| compound | space group | case | functional | result | lab value |
|---|---|---|---|---|---|
| trigonal Be3WMo2N6 | P3m1 | - | r2SCAN meta-GGA | K_0 296 GPa | - |
| orthorhombic CrVF7 | C222_1 | - | r2SCAN+U+rVV10 | formation energy per atom -2.98 eV atom⁻¹ | - |
| tetragonal HgMnTe | P4/nmm | - | r2SCAN+rVV10 | mass density 7.25 g/cm³; ΔE vs. competing phases 55 meV/atom; cohesive energy of the solid 2.56 eV atom⁻¹ | - |
| SiO2 | Cmc21 | - | r2SCAN+rVV10 | formation energy per atom -3.02 eV atom⁻¹ | SiO2 (α): formation enthalpy = -910.7 kJ/mol (single crystal, 298.15 K, calorimetry) |
| CaYNiF7 | P21 | - | r2SCAN+U | mass density 4.27 g/cm³; ΔE vs. competing phases 45 meV/atom | - |
| cubic Hf2MnIr | Fm-3m | (331) surface, no spin | r2SCAN meta-GGA | specific surface energy 2.78 J m-2 | - |
| monoclinic W2CuSn | P2_1/m | - | r2SCAN meta-GGA | formation energy per atom 0.09 eV atom⁻¹ | - |
| ScCr2As2 | Pnma | - | r2SCAN+rVV10 | site magnetic moment (max.) 3.52 μB; J_s 0.00 T; magnitude of the spin polarisation P at the Fermi energy 0.00 %; E(lowest non-FM order) − E(FM) -253 meV per magnetic atom | - |
| Rb3Cu2Cl9 | C2/c | - | HSE06 hybrid DFT | calculated minimum direct band gap 1.84 eV; mass density 2.91 g/cm³; ΔE vs. competing phases 97 meV/atom | - |
| tetragonal Ba4TiTa3O12 | P4/mmm | plane: (0 0 1), along: 1 0 0 | GGA-PBEsol | ideal shear strength (ISS) 28.8 GPa; shear strain γ at the maximum of the stress–strain curve 30 % | - |
| trigonal Hf2VRu3 | P-3m1 | (0001) surface | r2SCAN meta-GGA | WF 3.43 eV | - |
| tetragonal SrLa2Al2SiO9 | I4/mmm | - | HSE06 hybrid DFT | Young's modulus calculated with HSE06 354 GPa; elastic shear modulus μ at the HSE06 level 145 GPa; B 212 GPa | - |
| triclinic Ba2Si(BF4)2F6 | P1 | - | G0W0@r2SCAN | calculated direct–fundamental quasiparticle gap difference (G₀W₀, electron–hole interaction neglected) 0.02 eV | - |
| CaLa2IrO6 | P-1 | - | r2SCAN meta-GGA | calculated minimum direct band gap 0.40 eV | - |
| trigonal Na2SiH6 | P-3m1 | - | r2SCAN meta-GGA | energy required to liberate one H2 molecule 0.03 eV per molecule; mass of H2 liberated in step 1 per unit mass of starting material 5.03 % | - |
| tetragonal ScSn | I4_1/amd | no spin | r2SCAN meta-GGA | formation energy per atom -0.69 eV atom⁻¹ | - |